Calculated properties

r2SCAN predicts that the (001) surface plane of Ta6TiW5 in Immm (13.6 Å thick) has a mean distance to the closest neighbouring atom of 2.738 Å, a separation of the film's two opposite outermost atomic planes of 11.38 Å and a closest atom–atom distance of 2.682 Å. r2SCAN predicts that the (100) surface plane of Nb5Ti in Cmmm (4.6 Å thick) has a mean distance to the closest neighbouring atom of 2.681 Å, a separation of the film's two opposite outermost atomic planes of 2.187 Å and a closest atom–atom distance of 2.675 Å. PBEsol gives a slab model of the (001) surface of RhTi (~8 Å thick, outermost Rh replaced by Ir) a mean distance to the closest neighbouring atom of 2.542 Å, a thickness between the outermost atoms of 6.631 Å and a minimum distance d_min from a substitution site to any atom in the rest of the slab of 2.493 Å. r2SCAN gives the (010) surface plane of Mo4TaW2 in Cm (4.7 Å thick) a mean distance to the closest neighbouring atom of 2.539 Å, a separation of the film's two opposite outermost atomic planes of 3.053 Å and a closest atom–atom distance of 2.435 Å. r2SCAN gives the (100) surface plane of AgCu9 in C2/m (16.2 Å thick) a mean distance to the closest neighbouring atom of 2.487 Å, a separation of the film's two opposite outermost atomic planes of 15.28 Å and a closest atom–atom distance of 2.409 Å. r2SCAN predicts that the (100) surface plane of SeTe2Y3 in I4/mmm (8.4 Å thick) has a mean distance to the closest neighbouring atom of 2.913 Å, a separation of the film's two opposite outermost atomic planes of 6.944 Å and a closest atom–atom distance of 2.778 Å. PBEsol predicts that a slab model of the (001) surface of In2Zr (~14 Å thick, outermost In replaced by Sn) has a mean distance to the closest neighbouring atom of 3.019 Å, a thickness between the outermost atoms of 11.90 Å and a minimum distance d_min from a substitution site to any atom in the rest of the slab of 3.128 Å. HSE06 gives the (010) surface plane of AgCs2NbS4 in Fddd (10.6 Å thick) a mean distance to the closest neighbouring atom of 2.596 Å, a separation of the film's two opposite outermost atomic planes of 9.555 Å and a closest atom–atom distance of 2.266 Å. r2SCAN predicts that the (001) surface plane of Ba3CuPd3 in C2/m (14.9 Å thick) has a mean distance to the closest neighbouring atom of 2.833 Å, a separation of the film's two opposite outermost atomic planes of 12.92 Å and a closest atom–atom distance of 2.544 Å. PBEsol predicts that the (100) surface plane of NdP2Rh2 in P4/nmm (4.1 Å thick) has a mean distance to the closest neighbouring atom of 2.438 Å, a separation of the film's two opposite outermost atomic planes of 2.335 Å and a closest atom–atom distance of 2.288 Å. r2SCAN+D3(BJ) predicts that a sheet of tolbachite (CuCl2) in C2/m (2 layers) has a mean distance to the closest neighbouring atom of 2.277 Å, a thickness between the outermost atoms of 8.485 Å and an average layer-to-layer distance of 5.755 Å. r2SCAN gives the (100) surface plane of AlAs2In4Sb3 in Imm2 (6.6 Å thick) a mean distance to the closest neighbouring atom of 2.686 Å, a separation of the film's two opposite outermost atomic planes of 5.197 Å and a closest atom–atom distance of 2.446 Å. r2SCAN gives the (010) surface plane of CoSb2-type IrN2 (9.8 Å thick) a mean distance to the closest neighbouring atom of 1.597 Å, a separation of the film's two opposite outermost atomic planes of 8.262 Å and a closest atom–atom distance of 1.345 Å. r2SCAN gives the (11-20) surface of Zr3TiAs4 in P3m1 (7.5 Å film) a mean distance to the closest neighbouring atom of 2.574 Å, a separation of the film's two opposite outermost atomic planes of 6.265 Å and a closest atom–atom distance of 2.435 Å. r2SCAN predicts that the (110) surface plane of MoSiV2 in Ama2 (5.8 Å thick) has a mean distance to the closest neighbouring atom of 2.412 Å, a separation of the film's two opposite outermost atomic planes of 4.508 Å and a closest atom–atom distance of 2.319 Å. PBEsol predicts that the (110) surface plane of double perovskite Ba2HoNbO6 (8.9 Å thick) has a mean distance to the closest neighbouring atom of 2.140 Å, a separation of the film's two opposite outermost atomic planes of 8.432 Å and a closest atom–atom distance of 1.837 Å. HSE06 predicts that the (010) surface plane of Ag2GeSTe2 in Cmc2_1 (3.6 Å thick) has a mean distance to the closest neighbouring atom of 2.396 Å, a separation of the film's two opposite outermost atomic planes of 2.354 Å and a closest atom–atom distance of 2.137 Å. HSE06 gives the (010) surface plane of BaO3 in Aea2 (10.7 Å thick) a mean distance to the closest neighbouring atom of 1.734 Å, a separation of the film's two opposite outermost atomic planes of 8.788 Å and a closest atom–atom distance of 1.420 Å. r2SCAN gives the (100) surface plane of Al2Ni2Sc in P4/nmm (3.8 Å thick) a mean distance to the closest neighbouring atom of 2.423 Å, a separation of the film's two opposite outermost atomic planes of 2.781 Å and a closest atom–atom distance of 2.365 Å. r2SCAN predicts that the (010) surface plane of monoclinic AsFeO4 in P2_1/c (12.2 Å thick) (remark: not the ground state) has a mean distance to the closest neighbouring atom of 1.732 Å, a separation of the film's two opposite outermost atomic planes of 11.05 Å and a closest atom–atom distance of 1.672 Å. r2SCAN gives the (100) surface of Hf2Ti2BiSb in I4mm (7.9 Å film) a mean distance to the closest neighbouring atom of 2.860 Å, a separation of the film's two opposite outermost atomic planes of 7.015 Å and a closest atom–atom distance of 2.676 Å. PBEsol gives the (11-20) surface plane of AsN2U2 in P-3m1 (3.8 Å thick) a mean distance to the closest neighbouring atom of 2.239 Å, a separation of the film's two opposite outermost atomic planes of 2.066 Å and a closest atom–atom distance of 2.093 Å. r2SCAN predicts that the (110) surface plane of Ag4Au5Zn4 in I4/m (7.1 Å thick) has a mean distance to the closest neighbouring atom of 2.650 Å, a separation of the film's two opposite outermost atomic planes of 6.318 Å and a closest atom–atom distance of 2.592 Å. r2SCAN predicts that the (010) surface plane of C2Fe2La in Fddd (4.3 Å thick) has a mean distance to the closest neighbouring atom of 1.984 Å, a separation of the film's two opposite outermost atomic planes of 2.878 Å and a closest atom–atom distance of 1.788 Å. r2SCAN predicts that the (100) surface plane of SbTaTi in I4/mmm (6.0 Å thick) has a mean distance to the closest neighbouring atom of 2.773 Å, a separation of the film's two opposite outermost atomic planes of 4.211 Å and a closest atom–atom distance of 2.687 Å. r2SCAN gives the (001) surface plane of RhV4 in C2/m (10.5 Å thick) a mean distance to the closest neighbouring atom of 2.460 Å, a separation of the film's two opposite outermost atomic planes of 9.571 Å and a closest atom–atom distance of 2.385 Å. r2SCAN gives the (100) surface plane of Fe2La3N3P2 in I4/mmm (3.8 Å thick) a mean distance to the closest neighbouring atom of 2.093 Å, a separation of the film's two opposite outermost atomic planes of 3.419 Å and a closest atom–atom distance of 1.739 Å. r2SCAN+rVV10 gives an atomically thin sheet of ClCrO in Pmmn (2 ML) a mean distance to the closest neighbouring atom of 2.091 Å, a thickness between the outermost atoms of 12.79 Å and an average layer-to-layer distance of 7.718 Å. r2SCAN predicts that the (001) surface plane of Si6TaTi2 in C222 (19.6 Å thick) has a mean distance to the closest neighbouring atom of 2.561 Å, a separation of the film's two opposite outermost atomic planes of 17.53 Å and a closest atom–atom distance of 2.515 Å. r2SCAN predicts that the (110) surface plane of Pd8Sn in I4/mmm (11.7 Å thick) has a mean distance to the closest neighbouring atom of 2.761 Å, a separation of the film's two opposite outermost atomic planes of 9.819 Å and a closest atom–atom distance of 2.741 Å. PBEsol predicts that a slab model of the (11-20) surface of LaSr2Te3 (≈9-Å-thick layer, film plane {110} in the underlying cubic frame, outermost Sr exchanged for Ba) has a mean distance to the closest neighbouring atom of 3.191 Å, a thickness between the outermost atoms of 7.360 Å and a minimum distance d_min from a substitution site to any atom in the rest of the slab of 3.290 Å. r2SCAN predicts that the (11-20) surface plane of GeN2Zn in R3m (9.6 Å thick) has a mean distance to the closest neighbouring atom of 1.847 Å, a separation of the film's two opposite outermost atomic planes of 8.561 Å and a closest atom–atom distance of 1.738 Å.